Calculated properties

[r2SCAN+rVV10] hexagonal Nb₂AlC(10-10)/triclinic Fe₃Al₂Si₃(001): minimum distance across the interface d_min = 1.95 Å, interface dipole potential step ΔV = -0.324 eV
[r2SCAN+rVV10] tetragonal Hf₃Te₂(001)/cubic MgO(100): minimum distance across the interface d_min = 3.31 Å, interface dipole potential step ΔV = -0.0486 eV
[r2SCAN+rVV10] Fm-3m Cu(110) on P21/m HfS3(001): minimum distance across the interface d_min = 2.23 Å, interface dipole potential step ΔV = -0.640 eV
[r2SCAN+rVV10] cubic ZrN(100)/cubic BaS(100): minimum distance across the interface d_min = 2.82 Å, interface dipole potential step ΔV = 0.234 eV